Simulation summary

monoclinic NbAs$_2$(001)/orthorhombic LaYO$_3$(100) interface by r2SCAN+rVV10 => shortest distance across 2.01 Å, interface dipole 1.68 eV
Re(0001)/Li$_3$PO$_4$(110) (lithiophosphate type) by r2SCAN+rVV10 (remark: this method failed a lab check: a work of adhesion's change between two substrates) => work of separation 0.730 J/m², work of adhesion (at most twice the metal's surface energy) 0.728 J/m², contact angle 141 degrees
hexagonal C(0001)/tetragonal BaTiO$_3$(100) interface by r2SCAN+rVV10 (remark: this method failed a lab check: work of separation) => work of separation 0.433 J/m²
SnS$_2$/BiOBr van der Waals heterostructure by r2SCAN+rVV10 with HSE06 band edges => electron barrier from the lower sheet into the upper -0.0693 eV
hexagonal NbSe$_2$(0001) on an orthorhombic Cu$_2$MgSiSe$_4$(110) substrate by r2SCAN+rVV10 with HSE06 band edges (remark: this method failed a lab check: a barrier's change between two metals on one substrate) => electron barrier 1.60 eV, hole barrier 0.519 eV
Au(110) contact to ML GaSe by r2SCAN+rVV10 => unrelaxed work of separation 0.596 J/m², spacing 2.60 Å, work function of the contact 5.01 eV, change of vacuum level on adding the sheet -0.863 eV
CoSi$_2$(110) contact to ML PbI$_2$ by r2SCAN+rVV10 with HSE06 band edges (remark: this method failed a lab check: a barrier's change between two contacts, against spectra) => hole barrier 2.07 eV
rhombohedral BaTiO$_3$(11$\bar{2}$0) on a cubic BaSnO$_3$(100) substrate, lattice match 2 by r2SCAN+rVV10 with HSE06 band edges => valence offset (film less substrate) -1.09 eV, conduction offset (film less substrate) -0.00593 eV
orthorhombic Sr$_2$Ta$_2$O$_7$(010)/tetragonal CuGaSe$_2$(101) interface, lattice match 2 by r2SCAN+rVV10 => work of separation 0.405 J/m², shortest distance across 1.98 Å, interface dipole -0.763 eV
cubic HfIr$_3$(110)/rhombohedral CuAlO$_2$(01$\bar{1}$2) interface by r2SCAN+rVV10 => shortest distance across 2.16 Å, interface dipole 0.811 eV
cubic ScSb(100)/cubic CuS$_2$(100) interface by r2SCAN+rVV10 => work of separation 1.09 J/m², shortest distance across 2.61 Å, contact potential -1.03 eV
cubic TiNiSn(110) on an orthorhombic Zn$_2$SnO$_4$(010) [spinel (110)] substrate by r2SCAN+rVV10 with HSE06 band edges => valence offset (film less substrate) 2.38 eV, conduction offset (film less substrate) 0.156 eV
R-3m RbLuSe2(10-14) on Cmc21 Zn2PN3(100) by r2SCAN+rVV10 => work of separation 0.818 J/m², shortest distance across 2.33 Å, interface dipole -0.896 eV
trigonal Ho$_2$O$_2$Se(01$\bar{1}$1) on a tetragonal CaHCl(001) substrate by r2SCAN+rVV10 with HSE06 band edges (remark: 4f levels left out) => valence offset (film less substrate) 1.94 eV, conduction offset (film less substrate) -0.0209 eV
orthorhombic TiMo$_3$ [Immm, No. 71], (011) surface by r²SCAN => surface energy 3.0 J/m²
P63/mmc Hf(10-10) on P4132 Nb3Al2C(100) by r2SCAN+rVV10 => work of separation 4.59 J/m², shortest distance across 2.19 Å, contact potential 0.0433 eV